Simulation summary

| crystal | space group | system | functional | remark | result |
|---|---|---|---|---|---|
| Cs2ReF6 | P-3m1 | +0.75% biaxial strain in the (0001) plane | HSE | - | largest spin moment on one atom 1.556 μB |
| NaMoIn2F6 | I4/mmm | - | GGA-PBEsol | - | largest spin moment on one atom 2.417 μB |
| LaMnSbO6 | No. 149 | biaxial ε∥ = +2%, (0001) plane | HSE | - | largest spin moment on one atom 2.801 μB |
| Mg5Ni3O8 (magnesium nickel oxide) | No. 166 | uud state | GGA-PBEsol | - | largest spin moment on one atom 1.536 μB; energy relative to the parallel start 17.30 meV per Ni atom |
| CrZn3Se4 (chromium zinc selenide) | No. 215 | antiferromagnetic order between adjacent (001) planes | HSE | - | largest spin moment on one atom 3.528 μB |
| SmAsO4 | I41/a | - | GGA-PBEsol | - | largest spin moment on one atom 4.960 μB |
| K2BaMnV2O8 | No. 164 | biaxial ε∥ = -1%, (11-20) plane | GGA-PBEsol | - | largest spin moment on one atom 3.914 μB; energy relative to the unstrained cell 1.577 meV/atom; mean in-plane stress, positive in tension -1.508 GPa |
| V2Ti2O7 | Fd-3m | - | DFT-LDA | - | largest spin moment on one atom 1.879 μB |
| CuZn2P2O8 | No. 2 | - | GAM | - | largest spin moment on one atom 0.573 μB |
| Mg3MnO4 | Cmmm | - | r²SCAN+rVV10 | - | largest spin moment on one atom 4.334 μB |
| K2Mn2STeSe | No. 8 | - | HSE | - | largest spin moment on one atom 4.465 μB |
| ErLa2O4Cl | No. 123 | - | PBEsol+U | not the ground state | largest spin moment on one atom 2.901 μB |